First-principles data

According to r²SCAN + spin-orbit coupling, NbCrGe (Pnma) has a magnetic anisotropy constant K of 0.088 MJ/m³ and a magneto-crystalline anisotropy energy E<sub>MCA</sub> of 0.025 meV per magnetic atom.

According to r²SCAN + spin-orbit coupling, NiIr<sub>4</sub> (R-3m) has a magnetic anisotropy constant K of 2.75 MJ/m³ and a magneto-crystalline anisotropy energy E<sub>MCA</sub> of 1.2 meV per magnetic atom.

According to r²SCAN + spin-orbit coupling, W<sub>2</sub>MnNi<sub>9</sub> (P4/mmm) has a magnetic anisotropy constant K of 0.61 MJ/m³, a magneto-crystalline anisotropy energy E<sub>MCA</sub> of 0.26 meV per magnetic atom, a magnetocrystalline anisotropy field μ₀H_A of 2.6 T, a hardness parameter κ of 1.49 and a theoretical maximum energy product of 69 kJ/m³.

According to r²SCAN + spin-orbit coupling, Ni<sub>2</sub>PdCu<sub>3</sub> (R-3m) has a magnetic anisotropy constant K of -0.043 MJ/m³ and a magneto-crystalline anisotropy energy E<sub>MCA</sub> of -0.0094 meV per magnetic atom.